Calculated properties

Within r2SCAN, tetragonal PbZnF4 (lead zinc fluoride) (I4_1/a) is found to have a mass density of 6.46 g/cm³, a formation energy with respect to competing phases of 30 meV per atom and a cohesive energy per atom of 3.85 eV per atom. Within r2SCAN, orthorhombic Be2NbN3 (beryllium niobium nitride) (Pbcn) is found to have a mass density of 4.42 g/cm³, a formation energy with respect to competing phases of 35 meV per atom and a cohesive energy per atom of 5.85 eV per atom. Within r2SCAN, tetragonal Mn2Al3Si2 (manganese aluminum silicide) (I4/mmm) is found to have a mass density of 4.71 g/cm³, a cohesive energy per atom of 3.97 eV per atom and a density of states at the Fermi energy of 0.326 per eV per atom. triclinic NaLi2AlH6 (sodium lithium aluminum hydride) (P-1) was studied in r2SCAN, where its mass density equals 1.18 g/cm³ and its cohesive energy per atom equals 2.48 eV per atom. Within r2SCAN+rVV10, orthorhombic K2FeSe2 (potassium iron selenide) (Ibam) is found to have a mass density of 3.43 g/cm³, a formation energy with respect to competing phases of 5 meV per atom and a cohesive energy per atom of 3.48 eV per atom. cubic RbNpO3 (rubidium neptunium oxide) (Pm-3m) was studied in r2SCAN, where its mass density equals 7.69 g/cm³, its formation energy with respect to competing phases equals 53 meV per atom and its cohesive energy per atom equals 5.68 eV per atom. Within r2SCAN+U, Ca2CoOsO6 double perovskite is found to have a mass density of 6.16 g/cm³, a formation energy with respect to competing phases of -15 meV per atom and a density of states at the Fermi energy of 0.23 per eV per atom. AgRhS2 (R-3m) was studied in r2SCAN+rVV10, where its mass density equals 5.99 g/cm³, its formation energy with respect to competing phases equals -5 meV per atom and its cohesive energy per atom equals 4.24 eV per atom. Within r2SCAN, Na2CO3 (C2/m) is found to have a mass density of 2.61 g/cm³, a formation energy with respect to competing phases of -250 meV per atom and a cohesive energy per atom of 4.92 eV per atom. When it is measured, the density is 2.532 g/cm³ (at STP) and the cohesive energy is 2809.5 kJ/mol (enthalpy of atomisation at 298.15 K). NaNiO2 (Pna21) was studied in r2SCAN+U, where its mass density equals 3.63 g/cm³. Measurements on NaNiO2 (monoclinic low-temperature form, C2/m) find a density of 4.72 g/cm³. trigonal KAgPdF6 (potassium silver palladium fluoride) (P312) was studied in r2SCAN+rVV10, where its mass density equals 4.08 g/cm³, its formation energy with respect to competing phases equals 54 meV per atom and its cohesive energy per atom equals 3.39 eV per atom. Within r2SCAN, C14 ZrOs2 is found to have a mass density of 15.60 g/cm³, a formation energy with respect to competing phases of -10 meV per atom, a cohesive energy per atom of 7.74 eV per atom and a density of states at the Fermi energy of 0.80 per eV per atom. monoclinic Ti5Sn2S12 (titanium tin sulfide) (C2/m) was studied in r2SCAN+rVV10, where its mass density equals 3.58 g/cm³, its formation energy with respect to competing phases equals 32 meV per atom and its cohesive energy per atom equals 4.88 eV per atom. LuIr3B (Pm-3m) was studied in r2SCAN, where its mass density equals 17.50 g/cm³, its cohesive energy per atom equals 7.11 eV per atom and its density of states at the Fermi energy equals 0.45 per eV per atom. Within r2SCAN, tetragonal CoCl2·2H2O (I-4m2) is found to have a mass density of 2.64 g/cm³ and a cohesive energy per atom of 3.50 eV per atom. In experiments on CoCl2(H2O)2 (monoclinic, C2/m), the density is 2.477 g/cm³. rhombohedral Mn2NbVO6 (manganese niobium vanadium oxide) (R3) was studied in r2SCAN, where its mass density equals 5.21 g/cm³ and its cohesive energy per atom equals 5.93 eV per atom.